C6H10N4O (space group P-1), at 1 GPa by HSE06+D3 (remark: doubtful) -> harmonic mean of the directional hole effective masses 4.359 m0